[HSE06 (relaxed in HSE06)] interstitial H in amorphous Ga-Sn-Zn oxide (Ga:Sn:Zn = 1:2:4) (remark: a learned potential made the glass; not checked against measurements; the RPA puts such levels lower in energy): σ of ε(+1/-1) over sites = 0.25 eV, spread (1σ) of the +1/-1 defect transition level over sites, once any downhill hop has occurred in each charge state = 0.25 eV, standard deviation over sites of the (+1/-1) transition level (only hydride configurations counted for charge -1) = 0.18 eV
[HSE06 (relaxed in HSE06)] V_O in a-In-Ta-O (In:Ta = 5:1) (remark: a learned potential made the glass; not checked against measurements; the RPA puts such levels lower in energy; single trapped electrons weren't searched, and may be lower in hybrids; some of its traps are shallow in r2SCAN, and may ionise in a larger cell; at some sites another trap is over 1 eV lower): σ of ε(+2/0) over sites = 0.61 eV, spread (1σ) of the +2/0 defect transition level over sites, once any downhill hop has occurred in each charge state = 0.61 eV
[HSE06 (relaxed in HSE06)] an O vacancy in amorphous In-Ga-Mg oxide (In:Ga:Mg = 1:1:1) (remark: a learned potential made the glass; not checked against measurements; the RPA puts such levels lower in energy; at some sites another trap is over 1 eV lower): σ of ε(+2/0) over sites = 0.32 eV, spread (1σ) of the +2/0 defect transition level over sites, once any downhill hop has occurred in each charge state = 0.26 eV, σ[ε(+2/0)] over sites, both charges kept on one site = 0.38 eV
[HSE06] V_O in a-In-Zn-O (In:Zn = 5:1) (remark: a learned potential made the glass; not checked against measurements; the RPA puts such levels lower in energy; some of its traps are shallow in r2SCAN, and may ionise in a larger cell; leaves out sites that trap nothing; at some sites another trap is over 1 eV lower): σ of ε(+2/0) over sites = 0.46 eV